Computed values

(101)-oriented alpha-cristobalite SiO2 with 4.9 Q3 Si-OH surface sites per nm², band of the rock of CH3 bonded to C (mixed with the twist of CH2 bonded to C and Zn; the higher in wavenumber of 2 such; one mode per cell) at the reacting site after the step O-SiMe3* + ZnEt2 → O-ZnEt* + SiMe3Et (earlier: SiMe3(NMe2) binds at O-H and loses NMe2 as HNMe2), 1.6 nm² supercell / r2SCAN+rVV10 (remark: the product may have lower forms) / relative contribution of the named vibration to the band: 43 %